| Crystal | Symmetry | Method | Result | measured |
|---|---|---|---|---|
| Sm$_{4}$CoAl | F$\bar{4}$3m, #216 | DFT (r2SCAN) | ρ 7.38 g/cm^3; N(E$_{F}$) 0.70 per eV per atom | - |
| HfW$_{23}$N$_{48}$ | C222, #21 | DFT (r2SCAN) | ρ 5.57 g/cm^3; energy above the lowest-energy combination of other phases 233 meV/atom; crystal binding energy relative to isolated atoms 6.11 eV per atom; N(E$_{F}$) 0.23 per eV per atom | - |
| KNd$_{2}$NbO$_{6}$ | P2$_{1}$/c, #14 | r2SCAN+rVV10 | ρ 5.75 g/cm^3; energy above the lowest-energy combination of other phases 92 meV/atom | - |
| TiNb2C3 | C2/m | DFT (r2SCAN) | ρ 6.85 g/cm^3; energy above the lowest-energy combination of other phases -2 meV/atom; crystal binding energy relative to isolated atoms 7.51 eV per atom; N(E$_{F}$) 0.31 per eV per atom | - |
| Hf$_{5}$Al$_{3}$N | P6$_{3}$/mcm, #193 | DFT (r2SCAN) | ρ 10.33 g/cm^3; energy above the lowest-energy combination of other phases 50 meV/atom; crystal binding energy relative to isolated atoms 6.01 eV per atom; N(E$_{F}$) 0.56 per eV per atom | - |
| Gd$_{6}$NiTe$_{2}$ | P$\bar{6}$2m, #189 | DFT (r2SCAN) | ρ 8.44 g/cm^3; energy above the lowest-energy combination of other phases -2 meV/atom; crystal binding energy relative to isolated atoms 4.50 eV per atom; N(E$_{F}$) 0.67 per eV per atom | - |
| Nb$_{3}$N$_{2}$ | Immm, #71 | DFT (r2SCAN) | ρ 8.24 g/cm^3; crystal binding energy relative to isolated atoms 6.85 eV per atom; N(E$_{F}$) 0.544 per eV per atom | - |
| γ-Y$_{2}$Si$_{2}$O$_{7}$ | - | DFT (r2SCAN) | ρ 4.05 g/cm^3; energy above the lowest-energy combination of other phases -22 meV/atom; crystal binding energy relative to isolated atoms 6.89 eV per atom | density 4.04 g/cm³ (γ, theoretical density) |
| DyPd2Sn | Fm-3m | DFT (r2SCAN) | ρ 10.74 g/cm^3; energy above the lowest-energy combination of other phases 15 meV/atom; N(E$_{F}$) 0.46 per eV per atom | - |
| AgAsO$_{3}$ | P$\bar{1}$, #2 | DFT (r2SCAN) | ρ 5.26 g/cm^3; energy above the lowest-energy combination of other phases 48 meV/atom; crystal binding energy relative to isolated atoms 3.76 eV per atom | - |
| YMg$_{3}$Ga$_{2}$ | Immm, #71 | DFT (r2SCAN) | ρ 3.85 g/cm^3; energy above the lowest-energy combination of other phases 38 meV/atom; crystal binding energy relative to isolated atoms 2.84 eV per atom; N(E$_{F}$) 0.38 per eV per atom | - |
| ordered RhIn$_{0.2}$Ga$_{0.8}$ | P4/mmm, #123 | DFT (r2SCAN) | ρ 10.67 g/cm^3; energy above the lowest-energy combination of other phases -5 meV/atom; crystal binding energy relative to isolated atoms 4.79 eV per atom; N(E$_{F}$) 0.26 per eV per atom | - |
| ordered LaSe$_{1.75}$S$_{0.25}$ | P1, #1 | optB88-vdW | ρ 6.11 g/cm^3; energy above the lowest-energy combination of other phases 4 meV/atom | - |
| Ta6W | R-3 | r2SCAN+rVV10 | ρ 17.19 g/cm^3; energy above the lowest-energy combination of other phases 18 meV/atom; crystal binding energy relative to isolated atoms 8.37 eV per atom; N(E$_{F}$) 1.02 per eV per atom | - |
| Lu$_{3}$Ni$_{8}$Al | P6$_{3}$/mmc, #194 | DFT (r2SCAN) | ρ 10.17 g/cm^3; energy above the lowest-energy combination of other phases 13 meV/atom; crystal binding energy relative to isolated atoms 4.95 eV per atom; N(E$_{F}$) 0.72 per eV per atom | - |
| YZrGa$_{3}$ | Cmcm, #63 | DFT (r2SCAN) | ρ 6.44 g/cm^3; energy above the lowest-energy combination of other phases 200 meV/atom; crystal binding energy relative to isolated atoms 4.22 eV per atom; N(E$_{F}$) 0.54 per eV per atom | - |